orthorhombic Ca3ZnGe3 in Imm2, spin-orbit: if heavy | DFT-r2SCAN | line resistivity at 8 nm linewidth and 300 K (square cross-section, r2SCAN with any spin-orbit coupling correction): 61.4 μΩ cm
hexagonal Ti2AlN in P63/mmc | DFT-r2SCAN | line resistivity at 8 nm linewidth and 300 K (square cross-section, r2SCAN with any spin-orbit coupling correction): 29.0 μΩ cm | electron momentum relaxation time at 300 K (Drude model): 17.6 fs | electrical resistivity due to phonon scattering at 77 K in the Ziman approximation, using r2SCAN with any correction for spin-orbit interaction: 0.95 μΩ cm | plasma energy ħω_p (r2SCAN): 3.94 eV | d ln ρe-ph/dT at T = 300 K (r2SCAN, SOC-corrected where applicable): 0.456 % per K | r2SCAN electrical resistivity anisotropy ratio (max/min, including any SOC correction): 1.51
orthorhombic Nb4GaC2 in Cmcm | DFT-r2SCAN | line resistivity at 8 nm linewidth and 300 K (square cross-section, r2SCAN with any spin-orbit coupling correction): 49.7 μΩ cm | electron momentum relaxation time at 300 K (Drude model): 10.2 fs | electrical resistivity due to phonon scattering at 77 K in the Ziman approximation, using r2SCAN with any correction for spin-orbit interaction: 5.20 μΩ cm | plasma energy ħω_p (r2SCAN): 3.28 eV | d ln ρe-ph/dT at T = 300 K (r2SCAN, SOC-corrected where applicable): 0.407 % per K | r2SCAN electrical resistivity anisotropy ratio (max/min, including any SOC correction): 2.16
tetragonal Ba2In7Ge in P4mm, spin-orbit: if heavy | DFT-r2SCAN | line resistivity at 8 nm linewidth and 300 K (square cross-section, r2SCAN with any spin-orbit coupling correction): 51.2 μΩ cm
YPd3S4 in Pm-3n | DFT-r2SCAN | line resistivity at 8 nm linewidth and 300 K (square cross-section, r2SCAN with any spin-orbit coupling correction): 115.6 μΩ cm | electron Drude lifetime τD at T = 300 K from r2SCAN, with spin–orbit correction if any: 8.2 fs | electrical resistivity due to phonon scattering at 77 K in the Ziman approximation, using r2SCAN with any correction for spin-orbit interaction: 16.02 μΩ cm | plasma energy ħω_p (r2SCAN): 2.55 eV | d ln ρe-ph/dT at T = 300 K (r2SCAN, SOC-corrected where applicable): 0.365 % per K | r2SCAN electrical resistivity anisotropy ratio (max/min, including any SOC correction): 1.00
Ti4CO in I41md | DFT-r2SCAN | line resistivity at 8 nm linewidth and 300 K (square cross-section, r2SCAN with any spin-orbit coupling correction): 33.1 μΩ cm | electron Drude lifetime τD at T = 300 K from r2SCAN, with spin–orbit correction if any: 17.7 fs | electrical resistivity due to phonon scattering at 77 K in the Ziman approximation, using r2SCAN with any correction for spin-orbit interaction: 2.73 μΩ cm | plasma frequency (r2SCAN, with any SOC correction): 2.72 eV | d ln ρe-ph/dT at T = 300 K (r2SCAN, SOC-corrected where applicable): 0.444 % per K | r2SCAN electrical resistivity anisotropy ratio (max/min, including any SOC correction): 2.32
Y3C in R-3m, spin-orbit: if heavy | DFT-r2SCAN | line resistivity at 8 nm linewidth and 300 K (square cross-section, r2SCAN with any spin-orbit coupling correction): 141.3 μΩ cm
cubic MoZn7 in Fm-3m | DFT-r2SCAN | line resistivity at 8 nm linewidth and 300 K (square cross-section, r2SCAN with any spin-orbit coupling correction): 41.4 μΩ cm | electron Drude lifetime τD at T = 300 K from r2SCAN, with spin–orbit correction if any: 14.5 fs | phonon-limited electrical resistivity at 77 K from the Ziman formula: 2.81 μΩ cm | plasma frequency (r2SCAN, with any SOC correction): 4.42 eV | d ln ρe-ph/dT at T = 300 K (r2SCAN, SOC-corrected where applicable): 0.359 % per K | r2SCAN electrical resistivity anisotropy ratio (max/min, including any SOC correction): 1.00
tetragonal NbNi4P2 in P42/mnm | DFT-r2SCAN | line resistivity at 8 nm linewidth and 300 K (square cross-section, r2SCAN with any spin-orbit coupling correction): 68.6 μΩ cm | electron Drude lifetime τD at T = 300 K from r2SCAN, with spin–orbit correction if any: 12.2 fs | electrical resistivity due to phonon scattering at 77 K in the Ziman approximation, using r2SCAN with any correction for spin-orbit interaction: 7.14 μΩ cm | plasma frequency (r2SCAN, with any SOC correction): 2.68 eV | d ln ρe-ph/dT at T = 300 K (r2SCAN, SOC-corrected where applicable): 0.380 % per K | r2SCAN electrical resistivity anisotropy ratio (max/min, including any SOC correction): 1.13
trigonal SrGe2 | DFT-r2SCAN | line resistivity at 8 nm linewidth and 300 K (square cross-section, r2SCAN with any spin-orbit coupling correction): 148.1 μΩ cm | electron momentum relaxation time at 300 K (Drude model): 34.8 fs | electrical resistivity due to phonon scattering at 77 K in the Ziman approximation, using r2SCAN with any correction for spin-orbit interaction: 9.73 μΩ cm | plasma energy ħω_p (r2SCAN): 1.58 eV | d ln ρe-ph/dT at T = 300 K (r2SCAN, SOC-corrected where applicable): 0.357 % per K | r2SCAN electrical resistivity anisotropy ratio (max/min, including any SOC correction): 2.65
hexagonal LaZn5 in P6/mmm | DFT-r2SCAN | line resistivity at 8 nm linewidth and 300 K (square cross-section, r2SCAN with any spin-orbit coupling correction): 32.2 μΩ cm | electron Drude lifetime τD at T = 300 K from r2SCAN, with spin–orbit correction if any: 8.5 fs | phonon-limited electrical resistivity at 77 K from the Ziman formula: 6.09 μΩ cm | plasma frequency (r2SCAN, with any SOC correction): 4.32 eV | d ln ρe-ph/dT at T = 300 K (r2SCAN, SOC-corrected where applicable): 0.347 % per K | r2SCAN electrical resistivity anisotropy ratio (max/min, including any SOC correction): 1.71
orthorhombic La4S3 in Cmmm | DFT-r2SCAN | line resistivity at 8 nm linewidth and 300 K (square cross-section, r2SCAN with any spin-orbit coupling correction): 51.1 μΩ cm | electron Drude lifetime τD at T = 300 K from r2SCAN, with spin–orbit correction if any: 12.7 fs | electrical resistivity due to phonon scattering at 77 K in the Ziman approximation, using r2SCAN with any correction for spin-orbit interaction: 9.01 μΩ cm | plasma frequency (r2SCAN, with any SOC correction): 2.78 eV | temperature coefficient of the phonon-limited resistivity at 300 K: 0.355 % per K | r2SCAN electrical resistivity anisotropy ratio (max/min, including any SOC correction): 2.75